DFT results

boron carbide in Cm, interstitial tungsten atom (W_i) | HSE06 (remark: a lower state may be missing; spin-orbit coupling matters here, and is left out; less sure for a partly filled d or f shell; a charge may not be stable; the host's gap may be too narrow; this method missed its lab check) | transition level above valence band (+2/+1) 1.52 eV | transition level below conduction band (+2/+1) 2.27 eV | transition level above valence band (+1/0) 1.57 eV | transition level below conduction band (+1/0) 2.23 eV | transition level above valence band (-2/-3) 3.65 eV | transition level below conduction band (-2/-3) 0.15 eV
3R-molybdenum disulfide in R3m, interstitial carbon atom (C_i), in the growth that favours it most, with chemical potentials relative to the elements of 0 eV for C | r2SCAN+rVV10 with HSE06 band edges (remark: a lower state may be missing; not checked against measurements) | formation energy with Fermi level at valence band top (charge +2) 4.59 eV | formation energy with Fermi level at valence band top (charge +1) 3.91 eV | formation energy with Fermi level at valence band top (charge 0) 3.88 eV | formation energy with Fermi level in mid gap 3.88 eV
a-In-Zn-O (cation ratio In:Zn = 5:1), O atom (bonded to 3 In; to 4 In without the defect; 2.68 Å from the defect) at interstitial H (charge -1; as a hydroxyl; nearest metals In at 2.4 Å, In at 2.7 Å, In at 2.7 Å, In at 2.7 Å and In at 2.8 Å) | r2SCAN (remark: not checked against measurements; a learned potential made the glass; it may ionize in a larger cell; metals trap two of the electrons, and in HSE06 such forms are almost never as stable as charge +1; without the cell's charged background, about 0.2 eV higher per unit of positive charge; with the core hole its sign may differ) | initial-state O 1s binding-energy shift (relative to its element's mean in the defect-free film) -0.33 eV | initial-state O 1s binding-energy shift (relative to the same atom without the defect) -0.95 eV
clean ruthenium (0001) surface, reaction HfCl4 → HfCl3* + Cl*, 1.01 nm² cell, gas at 10 Pa | transition-state theory on rev-vdW-DF2//r2SCAN+rVV10 (remark: this method missed its lab check on sticking probabilities; the product can fall back, so it assumes a further step that takes 1 s; the saddle may be that of another motion) | log10 of the net rate per site in s⁻¹, ignoring competing reactions (150 °C) 0.2 | log10 of the net rate per site in s⁻¹, ignoring competing reactions (250 °C) 0.2 | log10 of the net rate per site in s⁻¹, ignoring competing reactions (350 °C) 0.2 | log10 of the net rate per site in s⁻¹, ignoring competing reactions (450 °C) 0.2